Formula  System  Method  Remark  Result
thermal ALD of MoSi2 on Mo/Si-terminated tetragonal MoSi2(110) from MoF5, then SiCl4, then H2  doses: 10 Pa for 2 s then 100 Pa for 10 s then 100 Pa for 10 s, with 5 s purges  a mean-field microkinetic model on rev-vdW-DF2 (worse than guessing on published processes)  this model missed its lab check; growth from the precursor alone may be false; no growth of MoSi2; that may be false, as this functional puts deposition too far uphill; the outcome rests on a by-product's vapour pressure, which is very unsure  net growth per cycle (GPC) of Mo at 100 °C 0.00 atoms/nm²; net growth per cycle (GPC) of Si at 100 °C 0.00 atoms/nm²
Mo thermal ALD on Mo(110) with Mo(C6H6)(CO)3 as the precursor and NH3 as the co-reactant  doses: 10 Pa for 2 s then 100 Pa for 10 s, with 5 s purges  a mean-field microkinetic model on RPBE//rev-vdW-DF2 (worse than guessing on published processes)  this model missed its lab check; the model has no sink for the precursor's carbon, so any that stays limits growth; self-limited growth, with solid Mo2C favoured; the precursor alone deposits more if its residues can form a compound; not yet steady; growth that counts as self-limited may still rise with the dose  net growth per cycle (GPC) of Mo at 200 °C 4.6 atoms/nm²
thermal atomic layer deposition of Mo2N from MoCl4 followed by NH3 on the Mo/N-terminated (001) surface of β-Mo2N  doses: 10 Pa for 2 s then 100 Pa for 10 s, with 5 s purges  a mean-field microkinetic model on r2SCAN+rVV10//rev-vdW-DF2 (worse than guessing on published processes)  this model missed its lab check; the model lacks some of a nitride's states, so a lack of growth may be false; saturation is unsure, as dense layers rebuild the surface; no growth of Mo2N; that may be false, as this functional puts deposition too far uphill  net growth per cycle (GPC) of Mo at 400 °C 0.00 atoms/nm²; net growth per cycle (GPC) of N at 400 °C 0.00 atoms/nm²